Q: What does r²SCAN give for interstitial F (Fᵢ) diffusion in tetragonal Ti₂CN (I4₁/amd, No. 141) (stable configuration: substitutional F on the N sublattice plus the ejected N atom) (remark: not checked against measurements; the lowest interstitial has a host atom off its site, which may take a high barrier to reach; in the undisturbed crystal it would dissolve less, bind to vacancies much more strongly and perhaps move faster; reaching this path from the most stable site may cost more)?
A: The migration energy for three-dimensional diffusion excluding zero-point energy is 2.10 eV and the Em (3D diffusion, with ZPE) is 2.10 eV.

Task: estimate the PBEsol on rescaled r2SCAN geometries result for interstitial N (Nᵢ) diffusion in hexagonal Ti₅Si₃ (P6₃/mcm, No. 193) (remark: not checked against measurements).
Answer: migration energy for three-dimensional diffusion excluding zero-point energy 4.42 eV and 3D diffusion barrier with r2SCAN zero-point correction 4.40 eV

Task: estimate the r2SCAN+rVV10 on rescaled r2SCAN geometries result for interstitial He (Heᵢ) diffusion in cubic Mo₃Al (Pm3̄n, No. 223) (remark: not checked against measurements).
Answer: migration energy for three-dimensional diffusion excluding zero-point energy 0.22 eV and 3D diffusion barrier with r2SCAN zero-point correction 0.21 eV

Task: estimate the RPBE on rescaled r2SCAN geometries result for interstitial Ar (Arᵢ) diffusion in orthorhombic TiSi (Pnma, No. 62) (remark: not checked against measurements; the small cell strains the interstitial, raising its energy; the small cell strains the saddle, raising its energy; the barrier for three-dimensional diffusion is at rougher settings; one hop wasn't confirmed by a DFT saddle, so a barrier may be higher).
Answer: migration energy for three-dimensional diffusion excluding zero-point energy 1.96 eV and 3D diffusion barrier with r2SCAN zero-point correction 1.95 eV

Q: What does r²SCAN give for C migration by the interstitial mechanism in V2N (P-31m) (on the way C takes a site of N and pushes that atom out) (remark: not checked against measurements; the lowest interstitial has a host atom off its site, which may take a high barrier to reach; in the undisturbed crystal it would dissolve less, bind to vacancies more strongly and perhaps move faster)?
A: The migration energy for three-dimensional diffusion excluding zero-point energy is 2.72 eV and the Em (3D diffusion, with ZPE) is 2.69 eV.

Task: estimate the r2SCAN+rVV10 on rescaled r2SCAN geometries result for interstitial Br (Brᵢ) diffusion in cubic TaC (Fm3̄m, No. 225) (stable configuration: substitutional Br on the C sublattice plus the ejected C atom) (remark: not checked against measurements; the small cell strains the interstitial, raising its energy; the small cell strains the saddle, raising its energy; a lower path may have been missed).
Answer: migration energy for three-dimensional diffusion excluding zero-point energy 4.62 eV and 3D diffusion barrier with r2SCAN zero-point correction 4.61 eV

Task: estimate the r²SCAN result for interstitial Cl (Clᵢ) diffusion in hexagonal Ti (P6₃/mmc, No. 194) (remark: not checked against measurements).
Answer: migration energy for three-dimensional diffusion excluding zero-point energy 1.57 eV and Em (3D diffusion, with ZPE) 1.55 eV

Task: estimate the r²SCAN result for P migration by the interstitial mechanism in TaSi2 (P6222) (on the way P takes a site of Si and pushes that atom out) (remark: not checked against measurements).
Answer: migration energy for three-dimensional diffusion excluding zero-point energy 0.95 eV and Em (3D diffusion, with ZPE) 0.93 eV

Task: estimate the r²SCAN result for interstitial He (Heᵢ) diffusion in orthorhombic TiSi₂ (Cmcm, No. 63) (remark: not checked against measurements; reaching this path from the most stable site may cost more).
Answer: migration energy for three-dimensional diffusion excluding zero-point energy 1.67 eV and Em (3D diffusion, with ZPE) 1.61 eV

Q: What does r²SCAN give for interstitial I (Iᵢ) diffusion in orthorhombic NiSi (Pnma, No. 62) (stable configuration: substitutional I on the Si sublattice plus the ejected Si atom) (remark: not checked against measurements; the lowest interstitial has a host atom off its site, which may take a high barrier to reach; the small cell strains the interstitial, raising its energy; the small cell strains the saddle, raising its energy)?
A: The migration energy for three-dimensional diffusion excluding zero-point energy is 2.40 eV and the Em (3D diffusion, with ZPE) is 2.39 eV.

Task: estimate the PBEsol on rescaled r2SCAN geometries result for Br migration by the interstitial mechanism in AuAl2 (Fm-3m) (remark: not checked against measurements; the lowest interstitial has a host atom off its site, which may take a high barrier to reach; in the undisturbed crystal it would dissolve less, bind to vacancies much more strongly and perhaps move faster; the barrier differs much at the rougher settings that chose the path; reaching this path from the most stable site may cost more).
Answer: migration energy for three-dimensional diffusion excluding zero-point energy 0.57 eV and 3D diffusion barrier with r2SCAN zero-point correction 0.57 eV

Q: What does RPBE on rescaled r2SCAN geometries give for interstitial Br (Brᵢ) diffusion in cubic Ni₃Si (Pm3̄m, No. 221) (stable configuration: substitutional Br on the Si sublattice plus the ejected Si atom) (remark: not checked against measurements; the small cell strains the interstitial, raising its energy; the small cell strains the saddle, raising its energy; reaching this path from the most stable site may cost more)?
A: The migration energy for three-dimensional diffusion excluding zero-point energy is 0.52 eV and the 3D diffusion barrier with r2SCAN zero-point correction is 0.52 eV.